Crystal  Case  Functional  d(Mo–C) for the bond broken by the reaction [Å]  Molybdenum-carbon bond order from Mayer analysis for the bond that the reaction breaks  d(Ge–H) for the bond broken by the reaction [Å]  Germanium-hydrogen bond order from Mayer analysis for the bond that the reaction breaks  Mo-H bond distance (bond that forms during the reaction) [Å]  Mo-H Mayer bond order (bond formed by the reaction)
transition state of the gas-phase ligand exchange Mo(CH2CHCH2)Cp(CO)2 + GeH4 → MoHCp(CO)2 + GeH3CH2CHCH2  reaction step 2 of 2 on the singlet potential energy surface  ωB97X-D3(BJ)  2.49  0.40  2.47  0.06  1.70  0.80